First-principles data

compound  space group  system  method  remark  result
MgCdSn2As4  I-4  Co on Sn's site, site 2d at 0 0.5 0.75  r2SCAN+rVV10 with HSE06 band edges  -  ZPL (e⁻ capture at q = 0) 0.43 eV; lattice relaxation energy for electron capture by the 0 charge state 0.13 eV; mean phonon energy of the q → q − 1 electron-capture transition with q = 0 20 meV; HR factor S, lower limit (e⁻ capture, charge state 0) 6.3; classical electron capture barrier for charge state 0 0.18 eV; E<sub>em</sub> (radiative e⁻ capture, initial charge 0) 0.30 eV
α-quartz GeO<sub>2</sub>  -  diffusion of interstitial Ti, q=+4  DFT-HSE06  -  barrier to migration in the [0 0 1] direction 1.18 eV
Ruddlesden-Popper O<sub>4</sub>SnSr<sub>2</sub>  I4/mmm  (110) surface plane, top layer a half layer of O, then Sr<sub>2</sub>SnO<sub>2</sub>, from the bulk band edges  DFT-r2SCAN  -  VBM depth below vacuum 6.2 eV
Ba<sub>2</sub>NbO<sub>6</sub>W  Fm-3m  (110) surface plane, top layer a half layer of O, then Ba<sub>2</sub>NbWO<sub>2</sub>  r2SCAN+U  -  energy of occupied surface states above the valence band maximum 0.15 eV; average surface stress (f<sub>xx</sub> + f<sub>yy</sub>)/2 (positive in tension) 0.7 N/m
AsBePSn  I2<sub>1</sub>2<sub>1</sub>2<sub>1</sub>  Sb-on-Sn substitution (Sb<sub>Sn</sub>), under the most favorable growth conditions for the defect  r2SCAN with HSE06 band edges  further charges may be stable  E<sub>form</sub> at the VBM (q = +1) 0.51 eV; E<sub>form</sub> at the VBM (q = 0) 1.47 eV
BaMn<sub>2</sub>P<sub>2</sub>  I4/mmm  (103) surface plane, top layer Mn, then P, from the bulk band edges  DFT-r2SCAN  -  VBM depth below vacuum 3.5 eV
Ag<sub>2</sub>F<sub>6</sub>Rh  P4<sub>2</sub>/mnm  neutral vacant Rh site (Va<sub>Rh</sub>), at the Rh-rich extreme  DFT-r2SCAN  -  formation energy E<sub>f</sub> 4.8 eV
Bi3B5O12  Pnma  Ce on Bi's site, site 8d at 0.01 0.51 0.6  r2SCAN+rVV10 with HSE06 band edges  -  unpaired electron count at charge +1 0.00; unpaired electron count at charge 0 1; unpaired electron count at charge -1 2
O<sub>12</sub>Sc<sub>6</sub>W  R-3  interstitial W (W<sub>i</sub>)  DFT-HSE06  further charges may be stable  (+3/+2) level relative to the valence band maximum 3.21 eV; (+3/+2) level's depth below the conduction band minimum 1.44 eV; (+2/+1) level relative to the valence band maximum 3.94 eV; (+2/+1) level's depth below the conduction band minimum 0.72 eV; (+1/0) level relative to the valence band maximum 3.96 eV; (+1/0) level's depth below the conduction band minimum 0.70 eV
B<sub>2</sub>Ba<sub>4</sub>N<sub>4</sub>O  Cmce  (100) surface plane, top layer Ba, then BN<sub>2</sub>, from the bulk band edges  DFT-HSE06  -  VBM depth below vacuum 3.5 eV
GeO  Pca2<sub>1</sub>  Ni-on-Ge substitution (Ni<sub>Ge</sub>)  r2SCAN+rVV10 with HSE06 band edges  -  (0/-1) level relative to the valence band maximum 1.21 eV; (0/-1) level's depth below the conduction band minimum 1.50 eV; (-1/-2) level relative to the valence band maximum 1.38 eV; (-1/-2) level's depth below the conduction band minimum 1.33 eV
tetragonal O<sub>3</sub>SrZr  I4/mcm  Zr antisite on the Sr site (Zr<sub>Sr</sub>)  DD-RSH-CAM  further charges may be stable; The perfect crystal gains by a distortion that a defect or a carrier set off in another calculation, so it is probably unstable at 0 K, and these numbers are for the undistorted form  (+2/+1) level relative to the valence band maximum 5.29 eV; (+2/+1) level's depth below the conduction band minimum 1.19 eV; (+1/0) level relative to the valence band maximum 5.83 eV; (+1/0) level's depth below the conduction band minimum 0.66 eV
Na<sub>4</sub>Si<sub>23</sub>  Pm-3n  (110) surface plane, top layer 2 Si, then 2 Si and Si and, on the other side, top layer NaSi, then Si  DFT-r2SCAN  -  γ<sub>avg</sub> 0.87 J/m^2; average tensile surface stress (τ<sub>11</sub> + τ<sub>22</sub>)/2 -0.1 N/m
Co<sub>7</sub>Fe  Fm-3m  interchange of one Co atom and one Fe atom, charge: 0  DFT-r2SCAN  -  antisite pair formation energy (nearby sites) 0.05 eV
D019 Ti3In  P63/mmc  (10-11) surface, ending in TiIn over 2 Ti  DFT-r2SCAN  -  specific surface energy 2.0 J/m^2
F<sub>11</sub>YZr<sub>2</sub>  Ibam  (112) surface plane, top layer a half layer of F, then F  DFT-r2SCAN  -  change in distance of the outermost F atoms from the slab midplane on relaxation -1.39 Å
Cu3Ga3Te4Se2  C2  Se vacancy, site 2a at 0 0.25 0  r2SCAN+rVV10 with HSE06 band edges  further charges may be stable  unpaired electron count at charge 0 0.00; unpaired electron count at charge -1 1; unpaired electron count at charge -2 0.00
MgTe  P4<sub>2</sub>/mnm  (110) surface plane, top layer a half layer of Mg<sub>2</sub>Te<sub>2</sub>, then Mg  r2SCAN+rVV10  -  theoretical energy gap at the surface 2.68 eV
GeI<sub>2</sub>Y<sub>2</sub>  R-3m  -  r2SCAN+rVV10  -  E<sub>form</sub> -1.4 eV atom⁻¹
B20 RuGe  P213  Sb on Ge's site, in the growth that favours it most  r2SCAN with HSE06 band edges  further charges may be stable  ΔH<sub>f</sub> (E<sub>F</sub> = E<sub>VBM</sub> + E<sub>g</sub>/2) 0.90 eV
ordered In<sub>1.5</sub>Ga<sub>0.5</sub>O<sub>3</sub>  R-3  vacant O site (Va<sub>O</sub>), crystallographic site 18f, atomic coordinates (0.02, 0.2, 0.4)  r2SCAN with HSE06 band edges  further charges may be stable  unpaired electron count at charge +2 0.00; unpaired electron count at charge +1 1; unpaired electron count at charge 0 0.00
hexagonal La<sub>2</sub>O<sub>3</sub>  P-3m1  vacant O site (Va<sub>O</sub>), 2d (1/3, 2/3, z) with z = 0.65  r2SCAN with HSE06 band edges  further charges may be stable  unpaired electron count at charge +2 0.00; unpaired electron count at charge +1 1; unpaired electron count at charge 0 0.00
defect chalcopyrite Al<sub>2</sub>CdTe<sub>4</sub>  I-4  Li-on-Cd substitution (Li<sub>Cd</sub>)  r2SCAN+rVV10 with HSE06 band edges  further charges may be stable  emission linewidth at 300 K for electron capture by the 0 charge state 0.30 eV
wurtz-stannite CdCu<sub>2</sub>S<sub>4</sub>Si  -  (120) surface plane, top layer CuS, then CdS and S, from the bulk band edges  DFT-HSE06  -  VBM depth below vacuum 5.7 eV